Computed values

Formula, Space group, System, Method, Remark, Result, experiment
Fe5Co2Ni, F222, -, DFT (PBEsol), -, formation enthalpy 0.1 eV per atom, -
LaPt2Ga, "P6_3/mmc, hexagonal", -, DFT (r2SCAN), -, mean atomic volume 21 Å³ per atom, -
LuIrAl, "P-62m, hexagonal", -2.4% biaxial strain in the (0001) plane, HSE12s+SOC, -, "average DOS within approximately ±0.2 eV of the Fermi level 0.570 states/eV per atom; E_strained − E_unstrained 5.968 meV per atom; average in-plane normal stress (+ tensile, − compressive) -2.241 GPa", -
Cs2TiClBr5, I4mm, -, OFR2, doubtful, effective mass of electrons 2.05 m_0, -
CrCoPt6, "P4mm, tetragonal", -, DFT (r2SCAN), doubtful: it includes the strain energy of another functional's geometry, formation enthalpy -0.2 eV per atom, -
Cd2Zn2SSe3, "P3m1, trigonal", -, Stillinger-Weber (force field), -, VRH shear modulus G 33.60 GPa; Hill Young's modulus E_H 85.77 GPa; second-order elastic constant C11 115.7 GPa; second-order elastic constant C12 42.87 GPa; second-order elastic constant C13 37.00 GPa; second-order elastic constant C33 110.7 GPa, -
Ag4Zn2SnSiO8, "P1, triclinic", -1.6% biaxial strain in the (100) plane, AM05, -, calculated minimum direct band gap 0.186 eV, -
Mn5B6, "Cmmm, orthorhombic", spins ferromagnetic, DFT (PBEsol), -, average DOS within approximately ±0.4 eV of the Fermi level 0.616 states/eV per atom; spin polarization P close to the Fermi level 13.35 %; VRH shear modulus G 180.6 GPa; Hill Young's modulus E_H 444.0 GPa; maximum local spin moment 1.600 μ_B; ν_VRH 0.229, -
Sc2Cu9Ga, "P4/mmm, tetragonal", -, DFT (PBEsol), -, minimum optical phonon frequency ω_min at the Γ point (imaginary modes negative) 55.73 1/cm, -
TiPt8, "I4/mmm, tetragonal", +0.5% uniaxial strain along [001], DFT (PBEsol), -, average DOS within approximately ±0.2 eV of the Fermi level 0.910 states/eV per atom; E_strained − E_unstrained 0.200 meV per atom; axial stress under uniaxial loading (tensile positive) 0.939 GPa, -
CdTiN2, "I-42d, tetragonal", -, DFT (r2SCAN), -, calculated minimum direct band gap 2.890 eV, -
Nb3Ru2Mo4, "P-3m1, trigonal", -, hybrid DFT (HSE06), -, calculated E_g 0.0 eV, -
C4H9NO2Se, "P-1, triclinic", -0.5% uniaxial strain along [010], rVV10, -, direction-averaged hole mass m_h (harmonic mean) 2.439 m_0; E_strained − E_unstrained -0.003 meV per atom; axial stress under uniaxial loading (tensile positive) -0.287 GPa, -
Fe5Pt6Co, "Cmmm, orthorhombic", -, DFT (r2SCAN), -, "volumetric mass density 15.06 g/cm³; average distance from each atom to its closest neighbor 2.650 Å; lattice parameter along the a axis 3.859 Å; b-axis lattice constant 11.61 Å; cell parameter along the c axis 7.423 Å; ⟨d_NN⟩ (Co site, 12-fold coordination) 2.670 Å", -
LuTe, "P-6m2, hexagonal", -, DFT-LDA, -, calculated E_g 0.0 eV, -
La2Pd4Al3Si, "P-4m2, tetragonal", +2.4% biaxial strain in the (100) plane, DFT (r2SCAN), -, "average DOS within approximately ±0.2 eV of the Fermi level 0.591 states/eV per atom; E_strained − E_unstrained 10.89 meV per atom; average in-plane normal stress (+ tensile, − compressive) 3.713 GPa", -
wolframite-type MnMoO4, P2/c, on the lattice of MgMoO4, hybrid DFT (HSE06), -, calculated E_g 1.4 eV, -
Ga2TeS, R3m, -, PBEsol+D3, -, effective mass of electrons 0.14 m_0, -
Ir5GaAl4, "P4/mmm, tetragonal", +1.5% shear strain between [110] and [001], HSE12s, -, average DOS within approximately ±0.2 eV of the Fermi level 0.181 states/eV per atom; E_strained − E_unstrained 1.289 meV per atom; σ_shear 2.069 GPa, -
Co4SiGe, "Pmc2_1, orthorhombic", -, DFT (PBEsol), -, formation enthalpy -0.4 eV per atom, -
Sc4IrCoNi2, "R-3m, rhombohedral", -, PBEsol+DMFT, -, long-time d-shell moment in the paramagnet (maximum over sites) 0.215 μ_B; maximum instantaneous local moment of a d shell 1.422 μ_B; quasiparticle mass enhancement 1.217, -
Ba3Sr2PbO6, C2, -, DFT (PBEsol), -, formation enthalpy -2.4 eV per atom, -
HfO2, "Pca2_1, orthorhombic", -2.25% uniaxial strain along [001], DFT (PBEsol), -, E_strained − E_unstrained 5.731 meV per atom; axial stress under uniaxial loading (tensile positive) -7.263 GPa; direction-averaged hole mass m_h (harmonic mean) 1.904 m_0, -
HfRuFeGe, "F-43m, cubic", -, DFT (r2SCAN), -, mean atomic volume 14 Å³ per atom, -
CrNbO3, "R-3c, rhombohedral", -, v2-sregTM, -, average DOS within approximately ±0.2 eV of the Fermi level 0.568 states/eV per atom; spin polarization P close to the Fermi level 69.69 %; maximum local spin moment 3.868 μ_B, -
spinel Fe2TiO4, "Fd-3m, cubic", -, optB88-vdW, -, average DOS within approximately ±0.4 eV of the Fermi level 0.502 states/eV per atom; spin polarization P close to the Fermi level -99.81 %; maximum local spin moment 3.556 μ_B, "Fe2TiO4 (phase not stated): ordered moment 4.2 μB (for Fe, 4.2 K)"
AgZnIn2, R-3m, -1.2% biaxial strain in the (0001) plane, DFT (PBEsol), -, mean atomic volume 20 Å³ per atom, -
MgSc2Fe, P4/mmm, -, DFT-LDA, doubtful, Fermi velocity averaged over the Fermi surface 3.475 10⁵ m/s, -
Al5N3P2, "I4/mmm, tetragonal", on the lattice of Al5N3As2, SOGGA, -, average DOS within approximately ±0.2 eV of the Fermi level 0.181 states/eV per atom, -
Ge2Bi2Te5, "Cm, monoclinic", +1.6% biaxial strain in the (100) plane, evGW0@PBEsol, -, calculated E_g 0.4 eV, -
RbAlP, C2/m, -, TASK, -, calculated E_g 1.5 eV, -
Ba3ZrTi2O9, "Pmm2, orthorhombic", +2% biaxial strain in the (010) plane, DFT (r2SCAN), doubtful, direction-averaged hole mass m_h (harmonic mean) 1.409 m_0, -